First-principles data

* bct silicon in I4/mmm: PW91 C33 182.4 GPa, C44 50.59 GPa, Voigt-Reuss-Hill Poisson ratio ν_VRH 0.257, hardness (Vickers, empirical estimate) 7.113 GPa, longitudinal sound velocity vl (polycrystalline) 8.170 km s⁻¹, S-wave velocity of the polycrystalline material 4.670 km s⁻¹ [experiment: Si (Fd-3m): Poisson's ratio = 0.223, Vickers hardness = 11.7 GPa (175 g load); Si (cubic, Fd-3m): longitudinal speed of sound = 9 km/s; Si (diamond, Fd-3m): transverse speed of sound = 5845 m/s (298 K)]
* trigonal HfSSe in P3m1: optB88-vdW C33 39.43 GPa, C44 10.45 GPa
* trigonal AlGaN2 in P3m1: DFT-PBE C33 368.8 GPa, C44 96.93 GPa, Voigt-Reuss-Hill Poisson ratio ν_VRH 0.246, hardness (Vickers, empirical estimate) 16.93 GPa, longitudinal sound velocity vl (polycrystalline) 8.486 km s⁻¹, S-wave velocity of the polycrystalline material 4.925 km s⁻¹
* K2PdC2 in P-3m1, on the lattice of Rb2PdC2: DFT-PBEsol C33 251.3 GPa, C44 4.03 GPa, Voigt-Reuss-Hill Poisson ratio ν_VRH 0.284